Relaxed structures from a DFT study of interstitial H near the interface of orthorhombic HfO2(100) on amorphous SiO2

They can include metastable forms and reference structures, such as a clean host or a free molecule. Learned potentials proposed many of the starting structures, and made any amorphous part.

A periodic cell (HHf100O348Si74, charge -1), relaxed in HSE06:
523
Lattice="11.312 11.2991 0 -11.2096 11.2991 0 0 0 25.829" pbc="T T T"
O -1.619 7.978 0.018
O -0.097 10.226 0.037
O -1.557 19.271 0.016
O -0.034 21.514 0.041
O 6.771 12.369 0.124
O 2.874 6.011 0.176
O -6.317 7.644 0.223
O 4.94 7.636 0.224
O -4.495 12.379 0.156
O 2.936 17.314 0.153
O 0.333 6.768 0.334
O 7.24 8.842 0.262
O -4.02 8.854 0.272
O -1.936 13.211 0.293
O 9.329 13.193 0.265
O 0.404 18.069 0.324
O -8.805 10.923 0.4
O 2.443 10.92 0.38
O -6.34 15.447 0.422
O 4.938 15.458 0.408
Hf -2.189 4.114 0.942
Hf -8.811 13.139 0.949
Hf 1.085 4.959 0.958
Hf 2.448 13.133 0.951
Hf -2.128 15.418 0.955
Hf 1.153 16.265 0.97
Hf -7.709 9.297 1.103
Hf 3.546 9.299 1.095
Hf -0.012 8.579 1.197
Hf 0.045 19.87 1.2
Hf 4.622 5.87 1.3
Hf -4.455 10.689 1.272
Hf 6.808 10.686 1.252
Hf 5.933 14.091 1.336
Hf 4.671 17.172 1.295
Hf -3.068 7.384 1.41
Hf -0.789 11.912 1.438
Hf 10.473 11.907 1.429
Hf -5.332 14.094 1.359
Hf -3.013 18.678 1.403
O 8.757 10.705 1.743
O -0.401 3.696 1.837
O -2.504 10.714 1.756
O -6.99 12.907 1.791
O 4.275 12.91 1.781
O -0.339 15 1.847
O -4.708 6.198 1.881
O 1.85 8.433 1.896
O -4.65 17.486 1.877
O 1.908 19.729 1.899
O 0.94 1.093 2.448
O 2.008 3.396 2.423
O -5.949 10.054 2.409
O 5.316 10.055 2.394
O 0.992 12.39 2.448
O -3.539 14.622 2.419
O 7.713 14.625 2.402
O 2.063 14.686 2.434
O -2.409 5.591 2.568
O -7.109 7.873 2.648
O -1.376 7.906 2.559
O 4.147 7.88 2.643
O -2.352 16.89 2.573
O 3.24 16.863 2.644
O -1.325 19.204 2.558
O 3.21 5.566 2.662
O -0.27 10.193 2.674
O -4.751 12.315 2.726
O 6.514 12.316 2.703
O -0.219 21.492 2.671
O 0.718 6.116 2.941
O 0.766 17.422 2.942
O -3.783 8.646 2.988
O 7.478 8.638 2.982
O -8.244 10.68 3.028
O 3.018 10.686 3.012
O -5.918 15.306 3.025
O 5.335 15.313 3.011
O -1.5 1.623 3.097
O -1.443 12.925 3.11
Hf 0.255 2.838 3.605
Hf -4.233 5.098 3.638
Hf 2.413 7.294 3.612
Hf -6.619 11.81 3.608
Hf 4.648 11.813 3.597
Hf 0.309 14.136 3.613
Hf -4.175 16.393 3.643
Hf 2.466 18.598 3.616
Hf -2.023 9.659 3.718
Hf 9.237 9.658 3.711
Hf 3.417 4.056 4.012
Hf -0.999 6.275 4.013
Hf -5.628 8.558 3.971
Hf 5.633 8.555 3.96
Hf -10.004 10.836 3.981
Hf 1.263 10.832 3.978
Hf -3.291 13.105 4.022
Hf 7.968 13.106 4.008
Hf 3.468 15.356 4.008
Hf -0.946 17.578 4.019
O -0.969 4.221 4.508
O -5.462 6.501 4.477
O 5.805 6.498 4.473
O 1.252 8.751 4.502
O -3.192 11.057 4.533
O 8.06 11.056 4.515
O -7.724 13.265 4.462
O 3.537 13.265 4.454
O -0.907 15.522 4.519
O 1.295 20.05 4.5
O 0.504 1.287 5.015
O -1.734 8.074 5.049
O -6.218 10.319 5.023
O 5.043 10.314 5.007
O 0.561 12.579 5.013
O -3.937 14.854 5.048
O 7.316 14.854 5.036
O -1.682 19.374 5.047
O 2.739 5.802 5.106
O 2.788 17.102 5.106
O 1.662 3.537 5.189
O -2.831 5.805 5.194
O 3.927 8.046 5.238
O -7.339 8.054 5.241
O -0.585 10.334 5.25
O 1.72 14.834 5.209
O -2.774 17.102 5.197
O -0.539 21.637 5.243
O -5.054 12.591 5.307
O 6.197 12.593 5.287
O 0.172 6.513 5.711
O -4.342 8.793 5.679
O 6.919 8.79 5.672
O -8.813 11.047 5.717
O 2.458 11.044 5.708
O 9.17 13.318 5.739
O -6.558 15.545 5.711
O 4.702 15.551 5.708
O 0.223 17.812 5.721
O -2.08 13.319 5.75
Hf -2.204 4.069 6.278
Hf 4.55 6.317 6.266
Hf 0.07 8.592 6.26
Hf -4.445 10.851 6.281
Hf 6.814 10.851 6.262
Hf -8.925 13.098 6.266
Hf 2.338 13.088 6.263
Hf -2.145 15.367 6.284
Hf 4.594 17.624 6.267
Hf 0.121 19.902 6.261
Hf 1.355 5.108 6.64
Hf -3.178 7.396 6.59
Hf -7.635 9.645 6.614
Hf 3.626 9.63 6.605
Hf -0.895 11.921 6.606
Hf 10.363 11.926 6.604
Hf 5.871 14.164 6.644
Hf -3.132 18.695 6.585
Hf -5.386 14.161 6.658
Hf 1.402 16.411 6.653
O -0.374 3.964 7.144
O -4.875 6.21 7.101
O 1.907 8.515 7.131
O 8.632 10.773 7.146
O -4.814 17.497 7.099
O 1.96 19.812 7.122
O -2.625 10.783 7.167
O -7.107 13.028 7.182
O 4.154 13.031 7.173
O -0.317 15.256 7.163
O 0.821 1.139 7.586
O -1.399 7.922 7.629
O -5.878 10.202 7.645
O 5.385 10.194 7.628
O 0.877 12.427 7.579
O -1.351 19.227 7.625
O 3.136 5.638 7.664
O -3.606 14.718 7.695
O 7.64 14.727 7.689
O 3.186 16.941 7.677
O -2.529 5.664 7.809
O -7.007 7.944 7.837
O 4.255 7.932 7.836
O -0.269 10.167 7.803
O -2.466 16.959 7.814
O -0.212 21.476 7.8
O 1.985 3.371 7.863
O -4.725 12.45 7.946
O 6.535 12.445 7.92
O 2.028 14.675 7.91
O 0.761 6.225 8.328
O -3.768 8.523 8.322
O 7.494 8.518 8.318
O 0.812 17.538 8.335
O -1.545 1.727 8.386
O -8.204 10.773 8.373
O 3.06 10.773 8.354
O -1.472 13.037 8.408
O -5.977 15.232 8.409
O 5.272 15.238 8.404
Hf 9.19 9.692 8.849
Hf 0.177 2.867 8.908
Hf -4.361 5.203 8.883
Hf 2.497 7.367 8.87
Hf -2.071 9.679 8.864
Hf 4.765 11.931 8.928
Hf 0.232 14.16 8.927
Hf -4.293 16.485 8.889
Hf 2.54 18.707 8.865
Hf -6.512 11.95 8.96
Hf 1.218 10.759 9.143
Hf -1.085 6.365 9.179
Hf -10.046 10.805 9.174
Hf -1.043 17.691 9.17
Hf 3.399 3.996 9.333
Hf -5.596 8.673 9.28
Hf 5.674 8.652 9.272
Hf -3.315 13.202 9.327
Hf 7.937 13.213 9.31
Hf 3.456 15.328 9.336
O 1.212 8.707 9.648
O 1.25 20.032 9.641
O -5.61 6.575 9.672
O 5.677 6.565 9.667
O -1.054 4.306 9.777
O -0.923 15.626 9.815
O -3.012 11.206 9.936
O 8.219 11.206 9.919
O -7.732 13.25 9.986
O 3.562 13.251 9.963
O 0.58 1.233 10.105
O 0.671 12.501 10.088
O 2.734 5.78 10.229
O -1.699 8.108 10.214
O -6.13 10.435 10.236
O 5.124 10.416 10.215
O 2.756 17.12 10.24
O -1.655 19.429 10.21
O -0.591 10.305 10.339
O -0.566 21.628 10.322
O -2.915 5.955 10.364
O -3.924 14.99 10.373
O 7.28 15 10.372
O -2.829 17.239 10.369
O 1.52 3.535 10.479
O 3.862 8.145 10.509
O -7.402 8.187 10.512
O -5.054 12.741 10.579
O 6.185 12.74 10.566
O 1.645 14.82 10.603
O -4.29 8.916 10.931
O 6.955 8.905 10.938
O 0.013 6.473 11.009
O -6.571 15.569 11.03
O 4.66 15.602 11.037
O 0.056 17.843 11.001
O -9.081 10.823 11.123
O 2.278 10.816 11.087
O -2.097 13.484 11.127
O 9.115 13.489 11.079
Hf -2.299 4.268 11.441
Hf 4.433 6.352 11.417
Hf 0.122 8.574 11.416
Hf 4.47 17.711 11.429
Hf 0.18 19.941 11.42
Hf 2.214 12.838 11.484
Hf -2.201 15.545 11.468
Hf -4.554 10.917 11.639
Hf 6.687 10.918 11.618
Hf -1.256 11.686 11.647
Hf 9.956 11.694 11.627
Hf -9.13 12.949 11.57
Hf -3.068 7.536 11.823
Hf 1.268 16.545 11.835
Hf -3.008 18.826 11.812
Hf 1.223 5.119 11.913
O -4.919 6.359 12.137
Hf -5.304 14.33 12.091
Hf 5.914 14.343 12.064
O -4.849 17.612 12.131
O 1.807 8.237 12.294
Hf 3.346 9.45 12.275
Hf -7.962 9.553 12.309
O 1.869 19.536 12.291
O -0.524 3.958 12.501
O 8.407 10.996 12.539
O -0.399 15.265 12.501
O 0.213 1.459 12.588
O -2.817 11.021 12.551
O 0.339 12.768 12.589
O 2.982 5.841 12.792
O 3.037 17.096 12.808
O 2.123 3.299 12.943
O -2.524 5.791 12.948
O -1.395 8.148 12.869
O -0.291 10.278 12.903
O -7.733 12.211 12.892
O 3.511 12.313 12.936
O -2.441 17.082 12.946
O -1.342 19.44 12.859
O -0.277 21.577 12.893
O 5.162 10.359 13.038
O 4.616 7.71 13.131
O -6.071 10.326 13.062
O -5.108 12.53 13.072
O 6.124 12.564 13.076
O -6.677 7.716 13.163
O -3.713 15.073 13.189
O 7.454 15.115 13.179
O 1.937 14.57 13.255
Si -0.479 2.642 13.448
Si 0.33 14.151 13.398
Si 6.089 7.181 13.539
O 7.276 8.222 13.518
O -3.994 8.251 13.523
H -1.875 2.19 13.644
Si -5.191 7.22 13.552
O -6.565 14.684 13.589
O 4.578 14.719 13.56
Si -6.411 11.794 13.737
Si 4.832 11.812 13.737
O 0.788 5.814 13.779
O 0.838 17.135 13.755
Si -0.928 9.249 13.99
Si -0.918 20.552 13.983
Si -3.483 5.149 14.107
Si -3.393 16.428 14.107
Si 3.158 3.463 14.211
O 2.754 9.822 14.161
O -8.558 9.856 14.199
Si 2.272 6.076 14.302
Si 2.313 17.418 14.297
Si 3.209 14.81 14.361
O -4.803 6.004 14.599
O -4.732 17.267 14.586
O 0.34 8.699 14.808
O 0.348 20.027 14.822
O 0.181 2.779 14.887
O -0.225 13.95 14.853
O 2.91 4.816 15.078
Si 1.917 8.88 15.148
O -2.048 9.59 15.109
O 9.155 9.592 15.086
O 2.552 7.388 15.18
O 2.934 16.186 15.151
O 2.564 18.724 15.187
Si 1.918 20.214 15.186
O -8.338 13.61 15.335
O -2.581 4.97 15.439
O -6.417 11.978 15.362
O 4.818 11.973 15.365
O -2.503 16.283 15.446
O 2.923 13.659 15.467
O -10.753 11.63 15.992
O 0.434 11.585 15.98
Si -0.019 1.855 16.184
Si -0.2 13.045 16.188
Si -7.124 13.148 16.277
Si 4.173 13.126 16.333
O -1.751 7.33 16.41
O -1.72 18.659 16.425
O -1.62 1.753 16.479
O 5.146 14.429 16.511
O -6.191 14.476 16.479
Si -2.029 8.92 16.595
O -1.75 12.844 16.597
Si -2.042 20.245 16.583
Si -1.855 5.744 16.677
O 1.849 9.498 16.666
Si -1.822 17.074 16.693
O 1.823 20.797 16.72
O -0.46 4.99 17.007
Si 0.62 10.433 17.127
O -0.431 16.321 17.051
Si 0.605 21.775 17.144
O 0.578 13.919 17.301
O 7.582 14.339 17.297
O -3.759 14.398 17.255
O 0.698 2.664 17.383
O -3.45 9.138 17.396
O 7.739 9.14 17.381
O -0.785 9.628 17.378
O -0.823 21.001 17.357
Si 6.125 14.847 17.724
Si -5.221 14.903 17.687
O -7.566 12.723 17.794
O 3.747 12.696 17.843
Si -2.582 13.48 17.822
Si 8.842 13.482 17.776
Si -0.148 3.832 18.11
O -2.622 5.553 18.073
Si -0.182 15.103 18.102
O 6.167 16.42 18.13
O -5.158 16.475 18.105
O -2.622 16.879 18.065
O 0.988 11.239 18.486
O -10.451 11.315 18.51
O 8.309 12.179 18.552
O -1.489 3.1 18.688
O -3.251 12.291 18.674
O -1.546 14.404 18.666
Si -4.164 8.901 18.856
Si 7.038 8.915 18.851
Si -3.911 5.793 18.975
O 5.649 14.012 19.023
O -5.698 14.075 18.988
Si -3.915 17.117 18.96
O -5.777 9.052 19.141
O 5.426 9.051 19.159
O 0.693 4.392 19.334
O -3.942 7.366 19.253
O 7.278 7.386 19.264
Si 4.322 13.141 19.308
Si -7.008 13.176 19.264
O 0.7 15.585 19.339
O 1.288 6.945 19.703
O 1.342 18.147 19.657
O -3.444 9.935 19.873
O 7.746 9.963 19.856
Si 0.344 10.956 19.938
O -1.197 11.319 19.907
Si -2.779 11.4 19.93
Si 8.501 11.381 19.936
O 0.631 20.612 20.004
Si 0.374 22.187 19.986
O 0.503 9.383 20.149
O 4.75 11.823 20.108
O -6.56 11.865 20.074
O 10.04 11.15 20.242
O -7.956 13.991 20.322
O -3.778 5.075 20.41
Si 1.19 5.477 20.374
O -8.159 8.68 20.363
O 3.064 8.777 20.424
O 3.381 13.964 20.357
O -3.775 16.373 20.378
Si 1.207 16.696 20.36
Si 1.62 19.485 20.526
Si 1.539 8.266 20.602
Si -6.557 8.786 20.558
Si 4.674 8.795 20.593
O 2.662 5.136 20.908
O 2.671 16.366 20.917
O -10.164 11.696 21.127
O 1.014 11.804 21.121
O 7.952 12.288 21.132
O -6.126 15.605 21.207
O 5.138 15.689 21.178
O 5.158 7.436 21.331
O -6.042 7.455 21.324
O -3.163 12.171 21.271
Si 3.555 3.901 21.392
Si 3.64 15.198 21.408
O -6.198 9.94 21.638
O 0.207 5.536 21.662
O 5.082 9.919 21.692
Si -6.526 11.508 21.654
Si 4.732 11.482 21.693
Si -4.627 15.912 21.663
Si 6.637 15.947 21.679
O 0.232 16.806 21.651
O 1.09 7.946 22.127
O 1.131 19.218 22.052
O -3.937 14.572 22.219
O 3.299 11.73 22.334
O 7.26 14.593 22.272
O -7.919 11.77 22.369
Si -3.944 12.977 22.392
Si 7.271 12.995 22.378
Si 1.734 11.984 22.539
O -5.444 12.397 22.455
O 5.782 12.39 22.516
Si -9.496 11.946 22.555
O -4.758 5.797 22.818
Si 0.461 6.624 22.838
O -4.723 17.067 22.798
Si 0.512 17.913 22.807
Si -5.791 7.046 22.871
Si 5.45 7.014 22.87
O 3.332 3.659 22.984
O 3.456 14.954 23.005
O 1.374 2.115 23.145
O 1.456 13.458 23.142
O 4.082 6.676 23.642
O 1.225 10.904 23.645
O 4.139 18.012 23.621
O -0.906 6.767 23.674
O -5.093 8.245 23.73
O 6.162 8.208 23.727
O -9.989 10.862 23.663
O 8.133 12.697 23.723
O -0.842 18.062 23.667
O -3.136 12.71 23.77
O 1.677 17.521 23.835
O 1.614 6.205 23.869
Si 2.494 2.843 24.11
Si 2.584 14.154 24.12
Si 2.882 18.262 24.644
Si 2.827 6.949 24.66
O -7.901 13.046 24.947
O 3.371 13.035 24.951
O 2.659 8.475 25.153
Si -5.393 8.686 25.236
Si 5.865 8.669 25.229
Si -10.101 11.057 25.244
Si 1.141 11.073 25.233
Si 7.963 13.21 25.225
O 2.712 19.783 25.155
Si -1.119 6.435 25.262
Si -3.307 13.225 25.263
Si -1.052 17.73 25.256
O 1.861 3.574 25.471
O -0.629 4.79 25.506
O 1.943 14.877 25.483
O -0.562 16.087 25.515
O -6.063 10.105 25.632
O 5.196 10.092 25.615
O -3.795 14.722 25.62
O 7.476 14.707 25.592
O 0.591 1.222 25.755
O -2.664 5.89 25.805
O 0.634 12.536 25.757
O -2.599 17.185 25.801
